Ni2PtAu (P4/mmm), 197Au Mössbauer spectrum by r2SCAN meta-GGA => gold quadrupole splitting Δ 0.68 mm/s, electric field gradient Vzz at Au 6.40 ×10²¹ V/m², (Vxx − Vyy)/Vzz at the Au site 0.00
tetragonal BaCa2LaIr (P4/mmm), 193Ir Mössbauer parameters by r2SCAN meta-GGA => iridium quadrupole splitting Δ 4.08 mm/s, electric field gradient Vzz at Ir 26.4 ×10²¹ V/m², (Vxx − Vyy)/Vzz at the Ir site 0.00
orthorhombic Pb3IrO7 (Cmcm), 193Ir Mössbauer parameters by r2SCAN meta-GGA => iridium quadrupole splitting Δ -1.84 mm/s, electric field gradient Vzz at Ir -11.9 ×10²¹ V/m², (Vxx − Vyy)/Vzz at the Ir site 0.09
Pu2TcAu (P4/mmm), 197Au Mössbauer spectrum by r2SCAN meta-GGA => gold quadrupole splitting Δ 0.20 mm/s, electric field gradient Vzz at Au 1.92 ×10²¹ V/m², (Vxx − Vyy)/Vzz at the Au site 0.00